Computed values

According to WC, the (110) CoAgAl2 surface (Fm-3m) (8.5 Å thick film) has a density of states within about 0.2 eV of the Fermi level of 0.513 states/eV per atom.
According to HISS, NbCo (Pnma) has a density of states within about 0.2 eV of the Fermi level of 0.315 states/eV per atom.
At the rVV10 level, Mo2ReSe6 (Cm) shows a density of states within about 0.2 eV of the Fermi level of 0.518 states/eV per atom.
According to HSE, a (100) slab of Ta3V2C5 (roughly 9 Å in thickness, a {211} face of the cubic parent, outermost tantalum substituted with hafnium) has a density of states within about 0.2 eV of the Fermi level of 0.353 states/eV per atom.
At the LDA level, the (11-20) SrRhAs surface (P6_3/mmc) (8.3 Å thick film) shows a density of states within about 0.2 eV of the Fermi level of 0.666 states/eV per atom.
At the LDA level, the (0001) surface of TiGe2 (P6222) (11.3 Å film) shows a density of states within about 0.2 eV of the Fermi level of 0.580 states/eV per atom.
According to r²SCAN, a (100) film of CaIrP (about 8 Å thick (on the ordered crystal's own axes)) has a density of states within about 0.2 eV of the Fermi level of 0.427 states/eV per atom.
At the HSE12s level, the (100) La3Pt3Ni surface (Imm2) (10.1 Å thick film) shows a density of states within about 0.2 eV of the Fermi level of 0.488 states/eV per atom.
According to r²SCAN, Mn2Al3Si2 (Cm) has a density of states within about 0.2 eV of the Fermi level of 0.430 states/eV per atom, a spin polarisation near the Fermi level of -29.30 % and a largest spin moment on one atom of 0.155 μB.
According to vdW-DF, the (010) surface of YSc2CuAl3Ge2 (Amm2) (17.7 Å film) has a density of states within about 0.2 eV of the Fermi level of 0.456 states/eV per atom.
At the r²SCAN+SOC level, the (110) Ti2TaGe surface (P4/mmm) (9.4 Å thick film) shows a density of states within about 0.2 eV of the Fermi level of 0.916 states/eV per atom.
According to HSE, the (100) IrSi surface (P2_1/c) (12.6 Å thick film) has a density of states within about 0.2 eV of the Fermi level of 0.229 states/eV per atom.
At the HISS+SOC level, a (001) slab of TiPt4 (slab thickness of about 14 Å, indexed in the ordered cell, Pt atoms nearest the surface replaced with Ni) shows a density of states within about 0.2 eV of the Fermi level of 0.469 states/eV per atom.
At the GGA-PBEsol level, the (001) TaAsTe surface (Immm) (12.9 Å thick film) (remark: doubtful) shows a density of states within about 0.2 eV of the Fermi level of 0.597 states/eV per atom.
At the r²SCAN+SOC level, the (11-20) InSnSb surface (P3m1) (4.3 Å thick film) shows a density of states within about 0.2 eV of the Fermi level of 0.169 states/eV per atom.
According to GGA-PBEsol, the (110) RuWO5 surface (Pmma) (6.7 Å thick film) has a density of states within about 0.2 eV of the Fermi level of 0.375 states/eV per atom.